Computed values

Formula; System; Method; Remark; Result
H/Si(110) (H-capped everywhere but the reacting site); band of the antisymmetric C-H stretch of CH3 bonded to Si (2 modes per cell) at the reacting site before the step SiH2CH3* → SiH* + CH4(g) (at two bonded surface atoms (Si-SiH2CH3 and Si-H)), 1.3 nm² cell; rev-vdW-DF2; not checked against measurements; infrared intensity (per cell, field normal to the surface) 1.8 km/mol
α-cristobalite SiO2(101) with 4.9 NH2 per nm²; band of the scissor of NH2 bonded to Si (4 modes per cell) at the reacting site after the step N-H* + HfCl4 → N-HfCl3* + HCl, 1.6 nm² cell; DFT (PBEsol); "not checked against measurements; one of several forms of this termination; the product may have lower forms; rough, from few k-points"; infrared intensity (per cell, summed over both in-plane directions) 21 km/mol